Calculations on HgZnS2 in P3m1 with DFT-PBEsol yield a lowest ω_opt(Γ) (< 0 if imaginary) of 40.95 1/cm.

With WC, we obtain for cubic Br1 Cs2 F1 in #225 a lowest ω_opt(Γ) (< 0 if imaginary) of -65.45 1/cm.

With PET-OMat-S (machine-learned potential), we obtain for MoRu2Al in Fm-3m a lowest ω_opt(Γ) (< 0 if imaginary) of 172.3 1/cm.

With DFT-r2SCAN, we obtain for a sheet of BN (-1% biaxial strain in its plane) a lowest ω_opt(Γ) (< 0 if imaginary) of 824.8 1/cm.

Calculations on orthorhombic Hf2 Lu1 Zr1 in #25 with SevenNet-0 (machine-learned potential) yield a lowest ω_opt(Γ) (< 0 if imaginary) of 38.87 1/cm.

With MACE-MPA-0 (machine-learned potential), we obtain for monoclinic Hf1 O5 Ti2 in #8 a lowest ω_opt(Γ) (< 0 if imaginary) of 62.70 1/cm.

With PET-OMat-S (machine-learned potential), we obtain for orthorhombic N2 V1 Zr1 in #25 a lowest ω_opt(Γ) (< 0 if imaginary) of 222.2 1/cm.

With SevenNet-l3i5 (machine-learned potential), we obtain for rhombohedral Bi1 Se2 Tl1 in #166 (+2% biaxial strain in (0001), no Poisson relaxation) a lowest ω_opt(Γ) (< 0 if imaginary) of 34.11 1/cm.

Calculations on WNb2 in P-3m1 (+1% biaxial strain in the (0001) plane, other dimensions held) with DFT-PBE yield a lowest ω_opt(Γ) (< 0 if imaginary) of 139.5 1/cm.

Calculations on orthorhombic Mo1 W1 in #65 (ε_[001] = +1%, uniaxial) with DFT-PBEsol yield a lowest ω_opt(Γ) (< 0 if imaginary) of 139.3 1/cm.

With PBEsol+D3, we obtain for hexagonal Ga2 S1 Se1 in #187 (-1.5% isotropic strain within the (0001) plane) a lowest ω_opt(Γ) (< 0 if imaginary) of 23.50 1/cm.

With DFT-r2SCAN, we obtain for trigonal Al2 N1 P1 in #156 (P = 15 GPa) a lowest ω_opt(Γ) (< 0 if imaginary) of 62.50 1/cm.

Calculations on rhombohedral Ga1 In1 Se2 in #160 (+2% biaxial strain in (0001), no Poisson relaxation) with DFT (LDA) yield a lowest ω_opt(Γ) (< 0 if imaginary) of 46.38 1/cm.

Calculations on C5Si in P3m1 (-0.75% biaxial strain in the (0001) plane) with DFT-PBEsol yield a lowest ω_opt(Γ) (< 0 if imaginary) of 279.2 1/cm, an average ε∞ of 6.972, a polarization-averaged long-wavelength refractive index of 2.640 and a Δn (ne − no) of -0.008.

With DFT-PBEsol, we obtain for orthorhombic Nb1 Si2 Ti1 in #71 (under uniaxial strain of -3.6% in the [010] direction, other dimensions fixed) a lowest ω_opt(Γ) (< 0 if imaginary) of 105.0 1/cm.

With DFT-PBEsol, we obtain for PbSi2C3 in P3m1 (at 3 GPa) a lowest ω_opt(Γ) (< 0 if imaginary) of 102.4 1/cm.

With RPBE, we obtain for rocksalt LaP in #225 (+1.2% isotropic strain within the (001) plane) a lowest ω_opt(Γ) (< 0 if imaginary) of 135.2 1/cm.

Calculations on hexagonal As1 Ir6 P3 Sc1 in #174 with MACE-MPA-0 (machine-learned potential) yield a lowest ω_opt(Γ) (< 0 if imaginary) of 21.15 1/cm.

Calculations on CaAl2S4 in Fd-3m with DFT-r2SCAN yield a lowest ω_opt(Γ) (< 0 if imaginary) of 127.5 1/cm.

With DFT-PBEsol, we obtain for a 2D sheet of S2 Ta1 (+2.4% in-plane biaxial strain) a lowest ω_opt(Γ) (< 0 if imaginary) of 214.9 1/cm.

With PBE+D3, we obtain for hexagonal Se1 Zn1 in #180 a lowest ω_opt(Γ) (< 0 if imaginary) of 57.85 1/cm.

With PET-OMat-S (machine-learned potential), we obtain for tetragonal Ge1 S4 Sc2 in #119 a lowest ω_opt(Γ) (< 0 if imaginary) of -31.69 1/cm.

Calculations on HfSiC2 in R3m (on the lattice of TiSiC2) with DFT-PBE yield a lowest ω_opt(Γ) (< 0 if imaginary) of 103.5 1/cm.

Calculations on wurtzite InP in #186 with DFT-r2SCAN yield a lowest ω_opt(Γ) (< 0 if imaginary) of 54.29 1/cm.